Cs3KSe4 [Immm]; r2SCAN+rVV10; mean atomic volume 41.6 Å³/atom
ordered ScHf0.5Zr0.5 [No. 25]; r²SCAN; Re εr at 633 nm wavelength -5.8; imaginary part of the dielectric function at 633 nm 15
CrNb2Se6 [No. 2]; r2SCAN+rVV10; 11 component of the elastic stiffness tensor in Voigt notation 105 GPa; 12 component of the elastic stiffness tensor in Voigt notation 14.3 GPa; 13 component of the elastic stiffness tensor in Voigt notation 15.8 GPa; 22 component of the elastic stiffness tensor in Voigt notation 40.8 GPa; 23 component of the elastic stiffness tensor in Voigt notation 31.2 GPa; 33 component of the elastic stiffness tensor in Voigt notation 62.0 GPa
La8CuSi2 [C2/m]; r²SCAN; avg. Bader vol. (La) 29.4 Å³; avg. Bader vol. (Cu) 28.6 Å³; avg. Bader vol. (Si) 32.9 Å³
Ca2CuGa3 [No. 8]; r²SCAN; 44 component of the elastic stiffness tensor in Voigt notation 45.4 GPa; 55 component of the elastic stiffness tensor in Voigt notation 30.1 GPa; 66 component of the elastic stiffness tensor in Voigt notation 46.9 GPa; 15 component of the elastic stiffness tensor in Voigt notation -1.1 GPa; 25 component of the elastic stiffness tensor in Voigt notation 7.4 GPa; 35 component of the elastic stiffness tensor in Voigt notation -0.6 GPa
Zr8Pd3Au [No. 123]; r²SCAN; ωp 3.83 eV; RMS Fermi velocity 4.46 ×10⁵ m/s; ρ·λ 16.4 ×10⁻¹⁶ Ω m²; lowest free-carrier plasma energy 2.94 eV; largest principal plasma frequency 4.21 eV; best-axis ρλ 13.4 ×10⁻¹⁶ Ω m²
Y3AgAu2 [No. 123]; r²SCAN; mean net atomic charge of Y from Bader analysis 1.69 e; mean net atomic charge of Ag from Bader analysis -1.48 e; mean net atomic charge of Au from Bader analysis -1.80 e
Rb2PdIBr3 [No. 38]; r2SCAN+rVV10; electron density-of-states effective mass 1.2 m_0; Nc at 300 K 3.3e+19 cm⁻³; spacing of the two lowest CBs 3.93 eV; effective mass of holes 2.9 m_0; hole density-of-states effective mass 5.7 m_0; effective density of states in the valence band at 300 K 3.4e+20 cm⁻³